crystal & system & functional & remark & result \\
\hline
amorphous SiO2 with 4.1 OH per nm² & band of the antisymmetric deformation of CH3 bonded to Si (4 modes per cell) at the reacting site after the step O-H* + O-SiMe2(NMe2)* → (O)2SiMe2* + HNMe2 (earlier: SiMe2(NMe2)2 binds at O-H and loses NMe2 as HNMe2), 1.5 nm² cell & GGA-PBEsol & not checked against measurements; one small patch, and a learned potential made the glass; the product may have lower forms; rough, from few k-points & integrated IR absorption intensity per cell, summed over both in-plane polarisations 12 km/mol \\
bare β-Si3N4(0001) & band of the Si-N stretch of N bonded to Hf and two Si (mixed with the Hf-N stretch of N bonded to Hf and two Si; skeletal bend at Si bonded to four N; one mode per cell) at the reacting site after the step Hf(NEtMe)4 → Hf(NEtMe)3* + NEtMe*, 1.5 nm² cell & GGA-PBEsol & not checked against measurements; the product may have lower forms; less sure, as it couples to atoms that were held & I$_{IR}$ per cell (E ⊥ surface) 59 km/mol \\